Calculated properties

Task: estimate the DFT (r2SCAN) result for BaMgGa (P4/nmm) (cell parameters taken from BaMgSi).
Answer: avg. NN distance rNN 3.034 Å and mean Ga-site bond distance (CN = 4) 2.814 Å

Task: estimate the hybrid DFT (HSE06) result for MgNi2Al (P4/mmm) (remark: without LO-TO splitting).
Answer: highest-frequency Γ mode without LO–TO splitting 321 cm⁻¹

Task: estimate the DFT (r2SCAN) result for antifluorite Rb2Te (Fm-3m).
Answer: atomic volume 52.2 Å3/atom

Task: estimate the DFT-PBEsol result for TiGe (P63/mmc).
Answer: density of states N(E) averaged over approximately EF ± 0.2 eV 0.556 states/eV per atom and Fermi-surface average of vF 3.088 10⁵ m/s